Simulation summary

1. Ag1 W3(010) surface (Cmmm), slab thickness = 6.6 Å: DFT-PBEsol surface energy 2.7 J/m²
2. Ag1 Co1(10-10) surface (R-3m), slab thickness = 3.9 Å: EAM (force field) surface energy 1.4 J/m²
3. rocksalt ZrN(001) surface, slab thickness = 9.1 Å: PET-MAD-S 1.6 (machine-learned potential) surface energy 1.4 J/m²
4. HfZr2N3 (P-3m1), (10-10) surface, 11.1 Å film: vdW-DF-C09 (remark: doubtful: it includes the strain energy of another functional's geometry) surface energy 3.2 J/m²
5. rocksalt NiO(110) surface, slab thickness = 4.4 Å: DFT-PBEsol (remark: not the ground state) surface energy 1.0 J/m²
6. beta-NaFeO2-type MgSiN2(100) surface, slab thickness = 10.6 Å: PBE+D3 (remark: doubtful: it includes the strain energy of another functional's geometry) surface energy 2.3 J/m²
7. Co2 Fe3 Ni1(110) surface (P4/mmm), slab thickness = 4.1 Å: PET-OMat-S (machine-learned potential) surface energy 2.0 J/m²
8. Al2 Cu1 Ni1(110) surface (P4/mmm), slab thickness = 8.2 Å: DFT-r2SCAN surface energy 1.5 J/m²
9. Pb2 S1 Se1(110) surface (P4mm), slab thickness = 18.4 Å: DFT-PBEsol surface energy 0.3 J/m²
10. In1 N2 Sc1(110) surface (P4/mmm), slab thickness = 9.1 Å: DFT-PBE (remark: doubtful: it includes the strain energy of another functional's geometry) surface energy 0.8 J/m²
11. fluorite-type NiSi2(111) surface, slab thickness = 6.2 Å: LDA (VWN) (remark: doubtful: it includes the strain energy of another functional's geometry) surface energy 1.3 J/m²
12. Ge1 S2 Sn1(010) surface (Cm), slab thickness = 3.9 Å: DFT (LDA) surface energy 0.3 J/m²